| crystal | system | method | remark | E<sub>seg</sub>(Ce) vs. slab center, negative means segregation is favored [eV per Ce] |
|---|---|---|---|---|
| a free-standing (001) film of 6 cation layers cut from monoclinic (P21/c) HfO2 | 2×1 cell, bare, doped with 1 Ce for Hf per 53 Å² cell, dopants in the outermost cation layer | one-shot HSE06 on r2SCAN+rVV10 orbitals and geometries | the same calculation in r2SCAN+rVV10 missed its lab check | -1.204 |